2×1-reconstructed Ge(100) with OH and H sharing each dimer and no alternation of the OH side along the row, reaction O-H* + ZnEt2 → O-ZnEt* + C2H6 (first ligand exchange), 1.28 nm² cell
functional: HSE06-D3(BJ)//r²SCAN+rVV10
remark: r2SCAN+rVV10 missed its lab check on barriers
transition-state energy relative to the adsorbed state: 0.78 eV
apparent barrier referenced to separated reactants: -0.05 eV
energy barrier of the reverse surface reaction, from adsorbed products: 1.54 eV
energetic span of the reaction path, desorption included (largest rise from any state to a later one): 0.78 eV

thermal-mode ALD of WSi2, step 1 W(C6H6)2, step 2 SiH2Cl2, on the Si-terminated tetragonal WSi2(112) growth surface, doses: 10 Pa for 2 s then 100 Pa for 10 s, with 5 s purges
functional: a mean-field microkinetic model on RPBE//rev-vdW-DF2 (worse than guessing on published processes)
remark: this model missed its lab check; the model has no sink for the precursor's carbon, so any that stays limits growth; some by-products' volatility is assumed; saturation is unsure, as dense layers rebuild the surface; no growth of WSi2; that may be false, as this functional puts deposition too far uphill
net Si deposition per ALD cycle at 300 °C: 0.00 atoms/nm²

hydroxylated α-Al2O3(0001) surface bearing 15.3 bridging OH per nm², reaction O-H* + Al(iBu)3 → O-Al(iBu)2* + isobutane (first ligand exchange), 1.37 nm² cell
functional: HSE06-D3(BJ)//r²SCAN+rVV10
vacuum-aligned lowest empty level of the slab after reaction and purge of any gaseous product: -1.03 eV

3C-CSi, Zr(i) migration, path: the lowest for long-range travel, charge +2
functional: r²SCAN
remark: a change of spin could lower the barrier; a rival form or path lies close; a doubtful electronic state; not checked against measurements
Em(ΔV/V0 = -1.5%, hydrostatic strain): 1.752 eV
Em(ΔV/V0 = +1.5%, hydrostatic strain): 1.631 eV
Em at -2% biaxial (001) in-plane strain, most favourable orientation: 1.854 eV
Em at +2% biaxial (001) in-plane strain, most favourable orientation: 1.737 eV
activation energy for migration in the most favorable orientation, uniaxially stressed along [110] to -1% strain: 1.677 eV
activation energy for migration in the most favorable orientation, uniaxially stressed along [110] to +1% strain: 1.695 eV